Simulation summary

harmonic transition-state theory on r2SCAN+rVV10//rev-vdW-DF2 gives the reaction Ru(EtCp)(dmpd)* → Ru(CH3C(CH)CHC(CH2)CH3)(EtCp)* + H* on Ru(10-15) precovered with 5.9 NH per nm² (1.69 nm² cell, dmpd: 2,4-dimethylpentadienyl) (remark: the same calculation in rev-vdW-DF2 missed its lab check on clean surfaces' barriers; the layer rearranges into a higher form than its reference, and a lower one may exist; the search may have missed a lower arrangement of the layer; may be too fast, as any rise to the separated fragments isn't counted) a log10 of the rate constant of the forward reaction in s⁻¹ at 200 °C of 11.9, a log10 of the rate constant of the forward reaction in s⁻¹ at 300 °C of 12.1, a log10 of the rate constant of the forward reaction in s⁻¹ at 400 °C of 12.3 and a base-10 logarithm of the reaction probability per incident gas molecule at 300 °C, if not blocked by the layer of 0.0.
harmonic transition-state theory on rev-vdW-DF2 gives the reaction AlH3(N(CH3)3)* → AlH2(N(CH3)3)* + H* on Al/Cu-terminated θ-CuAl2(101) (remark: this method missed its lab check on barriers; a bond is so stretched that an adsorbate may be little more than its pieces; the path may not begin at the reactant's pose; it probably has a faster way to split) a log10 of the rate constant of the forward reaction in s⁻¹ at 200 °C of 11.0, a log10 of the rate constant of the forward reaction in s⁻¹ at 300 °C of 11.4 and a log10 of the rate constant of the forward reaction in s⁻¹ at 400 °C of 11.6.
harmonic transition-state theory on optB88-vdW//rev-vdW-DF2 gives the decomposition SiH<sub>2</sub>CH<sub>3</sub>* → CH<sub>3</sub>* + SiH<sub>2</sub>* on Si/Ti-terminated C54-structured TiSi<sub>2</sub>(131) (axes a < b < c) (remark: the same calculation in rev-vdW-DF2 missed its lab check on barriers; the saddle has no imaginary mode on a rigid slab) a log10 of the rate constant of the forward reaction in s⁻¹ at 200 °C of 7.6, a log10 of the rate constant of the forward reaction in s⁻¹ at 300 °C of 8.5, a log10 of the rate constant of the forward reaction in s⁻¹ at 400 °C of 9.1 and a lg(k<sub>rev</sub>/s⁻¹) at 300 °C, site-normalised, unit coverages of 9.8.
harmonic transition-state theory on RPBE//rev-vdW-DF2 predicts that CH<sub>2</sub>OH* dissociating to HCHO* + H* on Al/Cu-terminated η2-CuAl(001) (b < c < a) has a log10 of the rate constant of the forward reaction in s⁻¹ at 200 °C of 7.2, a log10 of the rate constant of the forward reaction in s⁻¹ at 300 °C of 8.2, a log10 of the rate constant of the forward reaction in s⁻¹ at 400 °C of 9.0 and a lg(k<sub>rev</sub>/s⁻¹) at 300 °C, site-normalised, unit coverages of 3.4.
harmonic transition-state theory on RPBE//rev-vdW-DF2 predicts that the elementary step cyclo[C(CF<sub>3</sub>)CHC(CF<sub>3</sub>)OSiO]* → SiOC(CF<sub>3</sub>)(CHC(CF<sub>3</sub>)(O))* on the Ir(111) surface has a log10 of the rate constant of the forward reaction in s⁻¹ at 200 °C of 3.8, a log10 of the rate constant of the forward reaction in s⁻¹ at 300 °C of 5.3, a log10 of the rate constant of the forward reaction in s⁻¹ at 400 °C of 6.3 and a log10 k<sub>b</sub>(300 °C) in s⁻¹, backward reaction of 10.7.
harmonic transition-state theory on optB88-vdW//rev-vdW-DF2 predicts that the reaction Al(N(CH3)2)(dmap)* → Al(dmap)* + N(CH3)2* on Al-terminated Ni2Al3(10-11) (dmap: 1-dimethylamino-2-propoxide) (remark: the same calculation in rev-vdW-DF2 missed its lab check on barriers) has a log10 of the rate constant of the forward reaction in s⁻¹ at 200 °C of 2.4, a log10 of the rate constant of the forward reaction in s⁻¹ at 300 °C of 4.4, a log10 of the rate constant of the forward reaction in s⁻¹ at 400 °C of 5.7 and a lg(k<sub>rev</sub>/s⁻¹) at 300 °C, site-normalised, unit coverages of 4.6.
harmonic transition-state theory on r2SCAN+rVV10//rev-vdW-DF2 gives the reaction Ti(CH3CH(CH2)CH3)CpCl2* → TiCpCl2* + CH3CH(CH2)CH3* on Al-terminated γ-TiAl(110) (remark: the same calculation in rev-vdW-DF2 missed its lab check on barriers; a lower path, on which other bonds change too, may exist; the slab's lower magnetic state isn't used) a log10 of the rate constant of the forward reaction in s⁻¹ at 200 °C of 3.5, a log10 of the rate constant of the forward reaction in s⁻¹ at 300 °C of 5.3 and a log10 of the rate constant of the forward reaction in s⁻¹ at 400 °C of 6.6.
harmonic transition-state theory on RPBE//rev-vdW-DF2 predicts that HCHO* → CH<sub>2</sub>* + O* on Mo(110) already carrying 12.5 × 10¹⁴ CO/cm² (slab area 1.12 × 10⁻¹⁴ cm² per cell) (remark: the reactant is unbound in this method, so this means little) has a log10 of the rate constant of the forward reaction in s⁻¹ at 200 °C of 3.5, a log10 of the rate constant of the forward reaction in s⁻¹ at 300 °C of 5.3 and a log10 of the rate constant of the forward reaction in s⁻¹ at 400 °C of 6.5.
harmonic transition-state theory on rev-vdW-DF2 gives the reaction N2H4* + F* → NH2NH* + HF* on Rh(111) precovered with 9.9 F per nm² (1.01 nm² cell) (remark: this method missed its lab check on clean surfaces' barriers) a log10 of the forward reaction rate per site in s⁻¹ at unit coverages and 200 °C of 7.2, a log10 of the forward reaction rate per site in s⁻¹ at unit coverages and 300 °C of 8.2 and a log10 of the forward reaction rate per site in s⁻¹ at unit coverages and 400 °C of 8.9.
harmonic transition-state theory on rev-vdW-DF2 predicts that the reaction SiClOC(CH<sub>3</sub>)(CHC(CH<sub>3</sub>)(O))* → SiOC(CH<sub>3</sub>)(CHC(CH<sub>3</sub>)(O))* + Cl* on Sc/Si-terminated ScSi(010) (axes c < a < b) (remark: this method missed its lab check on barriers) has a log10 of the rate constant of the forward reaction in s⁻¹ at 200 °C of 12.5, a log10 of the rate constant of the forward reaction in s⁻¹ at 300 °C of 12.6, a log10 of the rate constant of the forward reaction in s⁻¹ at 400 °C of 12.6 and a lg(k<sub>rev</sub>/s⁻¹) at 300 °C, site-normalised, unit coverages of 4.9.
harmonic transition-state theory on rev-vdW-DF2 predicts that the reaction Si2Cl6* → 2 SiCl3* on Ni/Si-terminated NiSi(111) precovered with 1.9 dmap per nm² (1.54 nm² cell, dmap: 1-dimethylamino-2-propoxide) (remark: this method missed its lab check on clean surfaces' barriers; the layer has a lower arrangement that the search missed; only an estimate, as no saddle converged; may be too fast, as any rise to the separated fragments isn't counted) has a log10 of the rate constant of the forward reaction in s⁻¹ at 200 °C of 0.2, a log10 of the rate constant of the forward reaction in s⁻¹ at 300 °C of 2.7, a log10 of the rate constant of the forward reaction in s⁻¹ at 400 °C of 4.4 and a base-10 logarithm of the reaction probability per incident gas molecule at 300 °C, if not blocked by the layer of -9.8.
harmonic transition-state theory on rev-vdW-DF2 gives the reaction cyclo[CCCCHCH]* → CCHCHCC* on Al-terminated D023-ZrAl3(110) (remark: this method missed its lab check on barriers) a log10 of the rate constant of the forward reaction in s⁻¹ at 200 °C of 3.8, a log10 of the rate constant of the forward reaction in s⁻¹ at 300 °C of 5.5, a log10 of the rate constant of the forward reaction in s⁻¹ at 400 °C of 6.6 and a log10 k<sub>b</sub>(300 °C) in s⁻¹, backward reaction of 6.8.
harmonic transition-state theory on RPBE//rev-vdW-DF2 predicts that the reaction Zr(MeCp)2* + H* → Zr(MeCp)* + MeCpH* on Si-terminated ZrSi2(021) (axes c < a < b) (MeCpH: 1-methylcyclopentadiene) (remark: the saddle is only one stage's, and another may be higher; DFT didn't follow the whole path) has a log10 of the forward reaction rate per site in s⁻¹ at unit coverages and 200 °C of -6.2, a log10 of the forward reaction rate per site in s⁻¹ at unit coverages and 300 °C of -2.8, a log10 of the forward reaction rate per site in s⁻¹ at unit coverages and 400 °C of -0.4 and a lg(k<sub>rev</sub>/s⁻¹) at 300 °C, site-normalised, unit coverages of -1.5.
harmonic transition-state theory on RPBE//rev-vdW-DF2 predicts that the reaction AlH(Cp)* → Al(Cp)* + H* on Al/Co-terminated CoAl(110) (remark: an adsorbate's ring lies on the surface, and has nearly left its metal) has a log10 of the rate constant of the forward reaction in s⁻¹ at 200 °C of 12.8, a log10 of the rate constant of the forward reaction in s⁻¹ at 300 °C of 12.8 and a log10 of the rate constant of the forward reaction in s⁻¹ at 400 °C of 12.9.
harmonic transition-state theory on optB88-vdW//rev-vdW-DF2 gives Hf(HF)(NH)F2* → Hf(NH)F2* + HF* on Hf/N-terminated HfN(100) (remark: the same calculation in rev-vdW-DF2 missed its lab check on barriers; freeing the products takes more than this barrier; no saddle, as the path falls straight to the products; a reactant or product has no intact minimum) a log10 of the rate constant of the forward reaction in s⁻¹ at 200 °C of 13.0, a log10 of the rate constant of the forward reaction in s⁻¹ at 300 °C of 13.1 and a log10 of the rate constant of the forward reaction in s⁻¹ at 400 °C of 13.1.
harmonic transition-state theory on optB88-vdW//rev-vdW-DF2 gives the reaction Ir(cyclo[CCHCHCHCH])(CO)2* → Ir(CO)2* + cyclo[CCHCHCHCH]* on Si-terminated IrSi(011) (axes b < a < c) (remark: the same calculation in rev-vdW-DF2 missed its lab check on barriers; an adsorbate's ring lies on the surface, and has nearly left its metal) a log10 of the rate constant of the forward reaction in s⁻¹ at 200 °C of 7.0, a log10 of the rate constant of the forward reaction in s⁻¹ at 300 °C of 8.2 and a log10 of the rate constant of the forward reaction in s⁻¹ at 400 °C of 9.1.
harmonic transition-state theory on optB88-vdW//rev-vdW-DF2 gives the splitting of surface-bound SiH<sub>2</sub>I<sub>2</sub> into adsorbed SiHI<sub>2</sub> and one hydrogen adatom on the silicon-terminated (111) face of NiSi<sub>2</sub> precovered with 8.7 chlorine atoms per square nanometer (slab area 1.15 × 10⁻¹⁴ cm² per cell) (remark: the same calculation in rev-vdW-DF2 missed its lab check on clean surfaces' barriers; the surface itself rearranges; the layer rearranges into a higher form than its reference, and a lower one may exist) a log10 of the rate constant of the forward reaction in s⁻¹ at 200 °C of -9.9, a log10 of the rate constant of the forward reaction in s⁻¹ at 300 °C of -5.9, a log10 of the rate constant of the forward reaction in s⁻¹ at 400 °C of -3.1 and a base-10 logarithm of the reaction probability per incident gas molecule at 300 °C, if not blocked by the layer of -18.6.
harmonic transition-state theory on r2SCAN+rVV10//rev-vdW-DF2 predicts that the reaction H2* → 2 H* on Al-terminated RuAl(100) precovered with 7.4 CH3 per nm² (slab area 1.07 × 10⁻¹⁴ cm² per cell) (remark: the same calculation in rev-vdW-DF2 missed its lab check on clean surfaces' barriers; a stray imaginary mode, so a lower structure may lie near) has a log10 of the rate constant of the forward reaction in s⁻¹ at 200 °C of 0.0, a log10 of the rate constant of the forward reaction in s⁻¹ at 300 °C of 1.6 and a log10 of the rate constant of the forward reaction in s⁻¹ at 400 °C of 2.7.
harmonic transition-state theory on optB88-vdW//rev-vdW-DF2 predicts that the reaction dmap* → CH3N(CH3)CH2C(CH3)O* + H* on Al-terminated NiAl(100) (dmap: 1-dimethylamino-2-propoxide) (remark: the same calculation in rev-vdW-DF2 missed its lab check on barriers; the barrier may be too low, as DFT didn't follow the whole path) has a log10 of the rate constant of the forward reaction in s⁻¹ at 200 °C of 5.1, a log10 of the rate constant of the forward reaction in s⁻¹ at 300 °C of 6.5, a log10 of the rate constant of the forward reaction in s⁻¹ at 400 °C of 7.5 and a lg(k<sub>rev</sub>/s⁻¹) at 300 °C, site-normalised, unit coverages of 2.2.